Calculated properties

Within MS0, Zr3TaN in Pm-3m is found to have an enthalpy of formation of -0.68 eV atom⁻¹.

ZrMoS$_4$ in Pmmn was studied in DFT-PBEsol, where its DOS near E$_F$ (about ±0.4 eV) equals 0.595 states/eV per atom.

Within DFT-PBEsol, Mg$_4$BiAsN$_6$ in Cm is found to have a softest optical mode frequency at q = 0 (negative if unstable) of 128.9 cm^-1.

Cs5F4Cl in C2/m (+3.38% shear strain between [100] and [010]) was studied in DFT-PBEsol (remark: without LO-TO splitting), where its top zone-centre optical mode equals 199 cm^-1.